DFT results

A Ga atom (bonded to 5 O at 1.81 to 2.30 Å) (the higher in coupling of 2 such) in Ga2O3 with an amorphous structure (defect-free quenched configuration #1) was studied in r2SCAN with semicore states (remark: such values missed their lab check; a learned potential made the glass), where its ⁷¹Ga quadrupole coupling constant (C_Q) equals 18.9 MHz. A Br atom (bonded to 3 Mo of the surface; one of 2 alike) of reacted Br2 (split into 2 × Br (on Mo)) on uncovered (110) face of molybdenum (areal coverage of 0.89 per square nanometer) was studied in r2SCAN ΔSCF on r2SCAN+rVV10 geometries (remark: not checked against measurements; other products may be lower), where its Br 3d5/2 binding energy shift relative to Br bonded to Br in gas-phase Br2, after adding the work function of the adsorbate-free surface equals -3.20 eV, its Br 3d5/2 BE shift due to initial-state effects (reference: Br attached to one Br in an isolated Br2 molecule, after addition of the work function of the surface without adsorbate) equals 0.02 eV and its Br 3d5/2 final-state shift with respect to Br bound to Br in gas-phase Br2 after addition of the adsorbate-free substrate's work function equals -3.22 eV. Within B2GP-PLYP-D3(BJ)//ωB97X-D3(BJ), the gas-phase dissociative electron attachment e⁻ + AlF3(PMe3) → AlF2(PMe3)⁻ (as loosely held pieces) + F (remark: not checked against measurements) is found to have a thermochemical onset at 0 K of 6.00 eV. an N vacancy near the interface of SiO2 deposited on the polar faces of GaN (5.9-Å depth in GaN relative to interface 2, (000-1) (N-polar) GaN face adjoining SiO2, bonded to 4 Ga atoms) was studied in HSE06 hybrid DFT (remark: one site in one model; a metastable level; not converged with the cell's size; an unsure charge correction; this method missed its lab check), where its (+3/+2) charge transition level above the VBM of GaN equals 0.72 eV, its conduction band minimum of GaN minus the (+3/+2) charge transition level equals 2.49 eV, its (+3/+2) charge transition level above the a-SiO2 VBM equals 1.80 eV and its depth of the (+3/+2) defect level below the conduction band edge of amorphous SiO2 equals 5.67 eV. Within rev-vdW-DF2//r2SCAN+rVV10, the etch step (*O)2SiF(OH) + H2O(g) → (*O)SiF(OH)2 + *OH (H2O breaking the Si-O back bond) on hydroxylated low-quartz SiO2(0001) with 9.7 geminal Si-OH per nm² (A = 1.44 nm² per surface cell) (remark: r2SCAN+rVV10 missed its lab check on barriers; a higher saddle may lie on the way) is found to have an activation energy E_a, referenced to the adsorbed state of 1.53 eV, a saddle-point energy relative to the separated reactants of 1.03 eV and a reverse barrier of 1.03 eV. SiI2N(C(CH3)(NCH3))(CH3) adsorbed on Si-terminated IrSi(011) (axes b < a < c) was studied in optB88-vdW//rev-vdW-DF2 (remark: the same calculation in rev-vdW-DF2 missed its lab check; some starts fell apart, so it may be short-lived), where its ΔE_f (references: CH4(g), NH3(g), SiH4(g), HI(g), H2(g)) equals -0.72 eV. Within harmonic transition-state theory on r2SCAN+rVV10//rev-vdW-DF2, the reaction Ni(EtCp)* + H* → Ni* + EtCpH* on Ni/Si-terminated NiSi(111) (EtCpH: 1-ethylcyclopentadiene) (remark: the same calculation in rev-vdW-DF2 missed its lab check on barriers; the saddle is only one stage's, and another may be higher; DFT didn't follow the whole path) is found to have a log10 k_fwd (s⁻¹ per site, unit coverages) at 200 °C of -9.6, a log10 k_fwd (s⁻¹ per site, unit coverages) at 300 °C of -5.5, a log10 k_fwd (s⁻¹ per site, unit coverages) at 400 °C of -2.7 and a 300 °C reverse rate constant per site at unit coverages, log10(k/s⁻¹) of -1.3. Within r2SCAN meta-GGA, a Zn atom (bonded to 4 O at 1.89 to 2.08 Å) in amorphous InGaZnO4 of low density (5.53 g/cm³) (defect-free, quenched sample 7) (remark: such values missed their lab check; a learned potential made the glass) is found to have a ⁶⁷Zn quadrupolar coupling constant C_Q of 21.6 MHz and a quadrupole asymmetry parameter η of 0.51. S_Sb at the (111) intrinsic stacking fault in indium(III) antimonide (InSb) in F-43m, #216 (q = +1) was studied in r2SCAN (VASP), where its net atomic charge of S from Bader analysis, site nearest the fault plane equals -0.9 e, its d_min(S–In) at the site closest to the fault plane equals 2.739 angstrom, its distance of the S atom from its nominal position when occupying the site nearest the fault plane equals 0.02 angstrom, its Bader charge on S in the bulk-like region far from the fault equals -0.9 e, its shortest S–In bond length far from the fault equals 2.734 angstrom and its off-site shift Δr(S) at a site remote from the fault equals 0.01 angstrom. Within GGA-PBEsol, nonpolar orthorhombic Pbcn Hf0.5Zr0.5O2 co-doped with 3.12% Gd on the cation sublattice and 1.56% F on the anion sublattice (cell and ions relaxed to zero stress, single Zr16Hf15GdO63F SQS cell) (remark: not checked against measurements; 4f levels left out) is found to have a calculated E_gap (counting any defect levels) of 4.49 eV. An unsupported nanowire of diameter 1.06 nm with its axis along [100], made of tungsten disilicide (WSi2) in I4/mmm, #139 (W7Si14 per period, 21 atoms in total) was studied in PBEsol + non-self-consistent spin-orbit coupling on rescaled r2SCAN geometries (remark: functionals differ widely on its moments; its moments gain little, and may vanish with more k-points), where its density of states at the Fermi level equals 0.585 states/(eV atom). The germanium-nitrogen pair (Ge_{Si}–N_{Si}) in silicon (Si) (charge 0, spin 1/2, about C3v symmetry, nucleus: Si with 3 Si at 2.34 to 2.35 Å and 1 Ge at 2.37 Å, 2.37 Å from the atom with the most spin, mean of 3 alike) was studied in HSE06 hybrid DFT (remark: sensitive to the k-mesh; the isotropic part lacks core polarization), where its isotropic hyperfine interaction with the ²⁹Si nucleus equals 5.79 MHz and its anisotropic HF interaction constant b for ²⁹Si (defined by A∥ = a + 2b) equals -2.58 MHz. WO(C2H5)F3 adsorbed on the W (110) facet was studied in rev-vdW-DF2, where its C-H bond length of the adsorbed species equals 1.18 angstrom, its C–C bond distance in the adsorbate equals 1.52 angstrom, its longest intra-adsorbate W-F bond length equals 2.11 angstrom and its W-O bond length of the adsorbed species equals 2.14 angstrom. Li2BaMg2Si2 (lithium barium magnesium silicide) in R-3m, #166 (r2SCAN-relaxed structure) was studied in r2SCAN + SOC + Boltzmann transport with a constant mean free path (remark: the same calculation in r2SCAN missed its lab check; its Fermi surface is small, so slight doping could change this greatly; it has a gap, or nearly one, in some functional, so may be no metal), where its ordinary low-field Hall coefficient R_H for B ∥ a at 295 K (negative for electrons) equals -147 ×10⁻¹⁰ m³/C, its low-field ordinary Hall coefficient R_H at 295 K for B ∥ c equals 85.0 ×10⁻¹⁰ m³/C and its direction-averaged ordinary low-field Hall coefficient R_H at 295 K (negative for electrons) equals -69.4 ×10⁻¹⁰ m³/C. Within r2SCAN+rVV10, a slab model of the orthorhombic Pca21 HfO2 (001) surface (free-standing, 12 cation layers) (c-axis polarization, 26 Å² cell, 2 H2O added to each surface, 1 H⁺ relocated from the positively poled to the negatively poled surface) (remark: not checked against measurements) is found to have an average M–O_3c bond length on the negative polar face of 2.09 angstrom, an average partial charge (Bader) of O with cation coordination number 3 at the negative polar surface of -1.31 e, an average M–O_4c bond length on the negative polar face of 2.18 angstrom, an average partial charge (Bader) of O with cation coordination number 4 at the negative polar surface of -1.34 e, an average cation–OH bond length for 1-fold coordinated OH on the negative polar surface of 2.14 angstrom and a mean Bader charge on OH bonded to 1 cation at the negative polar face of -0.69 e. C on N's site next to a vacancy of N in Si2N2O in Cmc21 (charge -1, spin 1/2, about C1 symmetry, nucleus: N with 3 Si at 1.70 to 1.77 Å, 4.47 Å from the atom with the most spin) was studied in r2SCAN on HSE06 geometries, where its e²Qq/h (¹⁴N) equals -2.02 MHz and its spin-up minus spin-down electron count in the atom's Voronoi cell equals 0.059 electrons.